Computed values

- ordered Ba0.4Sr0.4Ca0.2O in Cm: r²SCAN+D3(BJ) (remark: doubtful) mh* (harmonic average over directions) 1.002 m_0
- Rb2AuI in Fm-3m: DFT (PBEsol) mh* (harmonic average over directions) 0.702 m_0, Hill-averaged shear modulus GH 8.04 GPa, VRH Young's modulus 20.36 GPa, second-order elastic constant C11 27.32 GPa, second-order elastic constant C12 8.09 GPa
- Al2SiS in I-42d: WC mh* (harmonic average over directions) 0.585 m_0
- Pb5Hg2S6Se in Imm2: AM05 mh* (harmonic average over directions) 0.874 m_0
- ordered K3AuSe0.5S1.5 in R3: r2SCAN meta-GGA (remark: doubtful) mh* (harmonic average over directions) 3.033 m_0
- In2AlP2As in P3m1: rSCAN mh* (harmonic average over directions) 0.211 m_0
- CaMgAsH in P4/nmm: rMGGAC mh* (harmonic average over directions) 0.738 m_0
- SrLuAuS3 in Cmcm: r2SCAN meta-GGA mh* (harmonic average over directions) 0.666 m_0
- SrCa2As2 in P-3m1: DFT (PBEsol) mh* (harmonic average over directions) 0.493 m_0, Hill-averaged shear modulus GH 21.68 GPa, VRH Young's modulus 54.99 GPa, second-order elastic constant C11 72.22 GPa, second-order elastic constant C12 32.58 GPa
- Pb3GeO8 in R-3: HSE06 hybrid DFT mh* (harmonic average over directions) 1.495 m_0
- W2MoS5Te in P3m1: rVV10 (remark: doubtful: the gap is so narrow that the bands may be inverted) mh* (harmonic average over directions) 1.004 m_0
- NaBaAs in F-43m: DFT (PBEsol) (remark: doubtful) mh* (harmonic average over directions) 1.055 m_0
- Li2RbPS4 in I-42m: SOGGA mh* (harmonic average over directions) 2.023 m_0, Hill-averaged shear modulus GH 15.12 GPa, VRH Young's modulus 39.03 GPa, second-order elastic constant C11 57.92 GPa, second-order elastic constant C12 30.50 GPa
- Ba2Sr2Li3AgAs4 in Imm2: r2SCAN meta-GGA mh* (harmonic average over directions) 0.430 m_0, Hill-averaged shear modulus GH 32.46 GPa, VRH Young's modulus 77.90 GPa, ω_max(Γ) of the simulation cell 411.1 cm-1, ΔH_mix relative to Ba4Li3AgAs4 (Imm2) and Sr4Li3AgAs4 (Imm2) 8.696 meV/atom, Poisson's ratio νH in the Hill approximation 0.200
- RbMgP in P4/nmm: DFT (PBEsol) mh* (harmonic average over directions) 0.704 m_0, Hill-averaged shear modulus GH 19.61 GPa, VRH Young's modulus 47.74 GPa, second-order elastic constant C11 73.03 GPa, second-order elastic constant C12 9.08 GPa
- YAgS2 in C2/m: DFT-LDA mh* (harmonic average over directions) 0.429 m_0
- ordered Ba1.5Sr0.5AuO2Br in Cm: DFT (PBEsol) mh* (harmonic average over directions) 4.861 m_0, Hill-averaged shear modulus GH 14.66 GPa, VRH Young's modulus 39.81 GPa, Poisson's ratio νH in the Hill approximation 0.357, longitudinal acoustic velocity (polycrystalline average) 3.285 km/s
- FrTl2TaO4 in I-42m: r2SCAN meta-GGA mh* (harmonic average over directions) 0.820 m_0
- K2SnCl6 in P-3m1: DFT-LDA (remark: doubtful: it relaxed to a cell whose proportions differ from the given one's by over 8%) mh* (harmonic average over directions) 1.250 m_0, second-order elastic constant C11 49.83 GPa, second-order elastic constant C12 18.34 GPa, second-order elastic constant C13 7.75 GPa, second-order elastic constant C33 27.79 GPa, second-order elastic constant C44 -2.07 GPa
- NbOFBr2 in C2: optB88-vdW mh* (harmonic average over directions) 1.526 m_0
- RbBe4As3 in P4/mmm: DFT (PBEsol) mh* (harmonic average over directions) 0.247 m_0, Hill-averaged shear modulus GH 34.14 GPa, VRH Young's modulus 82.96 GPa, second-order elastic constant C11 137.9 GPa, second-order elastic constant C12 6.61 GPa
- GaNbO4 in P2/c: DFT (PBEsol) (remark: doubtful) mh* (harmonic average over directions) 2.086 m_0
- Li2ZnCl2Br2 in Cmmm: DFT-LDA (remark: doubtful) mh* (harmonic average over directions) 0.821 m_0
- InGaAlBSb4 in I-4: rev-vdW-DF2 (remark: doubtful: the gap is so narrow that the bands may be inverted) mh* (harmonic average over directions) 0.048 m_0